Computed values

crystal	case	method	remark	energy barrier for the surface reaction from the adsorbed initial state [eV]
reaction CH3C(CH2)CHC(CH2)(CH3)O* → dmpd* + O* on Ru(10-15)	dmpd: 2,4-dimethylpentadienyl	r2SCAN+rVV10//rev-vdW-DF2	the same calculation in rev-vdW-DF2 missed its lab check	0.70
bond scission of adsorbed MoOBr2 that gives MoOBr* and Br* on molybdenum (110)	-	rev-vdW-DF2	this method missed its lab check	0.12